Computed values

| Crystal | Case | Theory | Result |
|---|---|---|---|
| reaction Ru(Me-amd)(CO)2* → Ru(CO)2* + Me-amd* on Ru(10-15) | Me-amd: N,N'-dimethylacetamidinate | harmonic transition-state theory on RPBE//rev-vdW-DF2 | log10 of the forward rate constant in s⁻¹ at 200 °C 13.0; log10 of the forward rate constant in s⁻¹ at 300 °C 13.1; log10 of the forward rate constant in s⁻¹ at 400 °C 13.1; log10 of the reverse rate constant in s⁻¹ at 300 °C, per site at unit coverages 6.9 |
| the reaction HCOOH* + O* → HCOO* + OH* on Mo(110) | - | harmonic transition-state theory on RPBE//rev-vdW-DF2 | log10 k_fwd (s⁻¹ per site, unit coverages) at 200 °C 10.3; log10 k_fwd (s⁻¹ per site, unit coverages) at 300 °C 10.7; log10 k_fwd (s⁻¹ per site, unit coverages) at 400 °C 11.0; log10 of the reverse rate constant in s⁻¹ at 300 °C, per site at unit coverages 10.9 |